| Crystal | Symmetry | Theory | DOS within ~0.2 eV of EF [states/eV per atom] | Average vF [10⁵ m/s] |
|---|---|---|---|---|
| tetragonal MgCuAsBr | P4/mmm | PBEsol+D3(BJ) | 0.601 | 4.460 |